According to r2SCAN, LiRu3Si2 in I4/mmm (element: Si) has an average screening contribution to the Si 2p3/2 shift of -0.09 eV.